1. (001) surface of Sn-containing Si at +4% strain and a relative Br chemical potential of −0.7 eV: VASP (PBE) surface formation energy 0.950 J m⁻², potential at the clearing threshold -0.990 eV, mean value of the surface stress -0.0479 N/m, absolute chemical potential offset from the nearest phase boundary 0.22 eV